1. TiMnSi4 in F222: r2SCAN V/N 12.8 A^3/atom
2. LiNbSeS in R3m: r2SCAN+rVV10 V/N 16.9 A^3/atom